DFT results

Task: estimate the r2SCAN-D4//ωB97X-D3(BJ) result for vapor-phase Mo(C4H6)(CO)2 splitting into neutral Mo(C4H6)(CO) and CO fragments (ligand: butadiene) (remark: not checked against measurements).
Answer: bond strength (BDE, 0 K) 2.16 eV

Task: estimate the PBE0-D3(BJ)//ωB97X-D3(BJ) result for gas-phase H2 activation by CoCl2 through oxidative addition to yield CoH2Cl2 (remark: the same calculation in ωB97M-V missed its lab check on transition metals' reaction enthalpies; a species has a lower, rearranged form; a species is a high-lying doublet, not what would really form).
Answer: H(products) − H(reactants) at 298 K 191.3 kJ mol⁻¹

Q: What does LDA give for an antiparallel bilayer of H-MoTe2 sliding from AbA BaB to AbA CbC stacking (stacking notation starts at the bottom, capitals mark anions) (remark: not checked against measurements; the LDA lacks long-range dispersion)?
A: The areal interlayer binding energy with AbA BaB stacking order is 15.68 meV/Å².

Q: What does r2SCAN ΔSCF give for an In atom (with a share of the trapped electrons; neighbours O at 2.20, 2.21, 2.26 and 2.32 Å; nearest metal In at 3.08 Å; 5.86 Å from the defect) at interstitial H (charge -1; as a hydroxyl; nearest metals Zn at 2.6 Å, In at 2.7 Å, In at 2.8 Å, Zn at 2.9 Å and In at 3.1 Å) in amorphous In-Zn mixed oxide with a molar In-to-Zn ratio of 2:1 (remark: not checked against measurements; a learned potential made the glass; it may ionize in a larger cell; metals trap two of the electrons, and in HSE06 such forms are almost never as stable as charge +1; without the cell's charged background, about 0.2 eV higher per unit of positive charge)?
A: The In 3d BE shift vs. mean In BE of the defect-free film is -0.24 eV.